a single Ir adatom on Cu(100) under 1.5% of biaxial tension | DFT (PBEsol) (remark: the same calculation in r2SCAN+rVV10 missed its lab check on metal adatoms) | adsorption energy from the free atom (negative if bound) -5.808 eV